Computed values

* monoclinic hafnium dioxide [P2₁/c], Taᵢ, N↑ − N↓ equivalent to 1 μB at q = +2 and 0 μB at q = +1: HISS ΔQ (+2/+1) 2.49 amu^½ Å, largest atomic displacement between the +2 and +1 charge states 0.12 Å